DFT results

Task: estimate the rev-vdW-DF2 result for SiH4* on Si-terminated Mo3Si(110) precovered by PF3* at 3.7 nm⁻² (surface cell area 1.35 nm²) (remark: the layer rearranges into a higher form than its reference, and a lower one may exist).
Answer: shortest adsorbate-to-substrate Si–Mo bond distance 2.65 Å, minimum Si-Si bond length between adsorbate and surface 2.76 Å, shortest adsorbate-to-substrate H–Mo bond distance 1.81 Å and longest Si-H bond length in the adsorbate 1.71 Å